{"formula": "SrIn", "sg": "Fdd2, No. 43", "xc": "r2SCAN+rVV10", "G [GPa]": 21, "Young's modulus (Y) [GPa]": 51}
{"formula": "HfSbH", "sg": "P-6m2, No. 187", "xc": "r2SCAN", "G [GPa]": 84, "Young's modulus (Y) [GPa]": 203}